With DFT (r2SCAN), we obtain for the (001) surface of PbSnSe2 in Cmmm (15.1 Å film) a surface energy σ of 0.20 J/m².

With hybrid DFT (HSE06), we obtain for a neutral vacant Bi site (Va_Bi) (8-fold site) in Ba₄Bi₂O in P2₁/m (28-atom cell) (remark: doubtful: the result may have an error that comes from the set-up or the analysis) a largest atomic spin magnetic moment of 0.021 μB.

Calculations on Ni₃Cu₃Al₂ in R3m with DFT (PBEsol) yield an electronic DOS in a window of about ±0.4 eV centered on the Fermi energy of 0.534 states/eV per atom.

Calculations on Mn₅BeTe₆ in Cm with DFT (r2SCAN) (remark: not the ground state) yield an incompressibility of 44 GPa.

Calculations on Ag₄SiO₄ (001) in P4₂/n (7.0 Å film) with vdW-DF3-opt2 yield a calculated band gap of 0.39 eV.

Calculations on K₆Cd₆OCl₁₇ in C2 with TASK yield a largest atomic spin magnetic moment of 0.803 μB.

With BEEF-vdW, we obtain for TaMoO₄ (100) in Cmmm (3.5 Å film) an electronic DOS in a window of about ±0.2 eV centered on the Fermi energy of 0.775 states/eV per atom.

Calculations on ordered SrSe₀.₈Te₀.₂ (001) in I4/m (9.4 Å film) with hybrid DFT (HSE06) yield a mean nearest-neighbour distance of 3.112 Å, a height difference between the highest and lowest nuclei in the film of 6.784 Å and a minimum distance between any two atoms of 3.075 Å.